DFT results

- α-alumina, pair made of magnesium incorporated on the aluminum sublattice and carbon incorporated on the oxygen sublattice, charge 0, C1 symmetry, local vibrational mode: the only one: r²SCAN fraction of the mode's kinetic energy localized on the defect's C atom 0.72, fraction of the mode's kinetic energy on one Al atom 1.93 Å from the defect C atom 0.12, fraction of the mode's kinetic energy on one Al atom 1.99 Å from the defect C atom 0.04, vibration angle of the defect's C atom with respect to the c-axis 49 degrees
- reactant complex of the gas-phase reaction Rh(Me-amd)(CO) + PH3 → RhH(Me-amd)(PH2)(CO) (oxidative addition), singlet; Me-amd: N,N'-dimethylacetamidinate: r2SCAN-D4//ωB97X-D3(BJ) (remark: not checked against measurements) relative enthalpy at 298 K (vs. separated reactants) -195.1 kJ mol⁻¹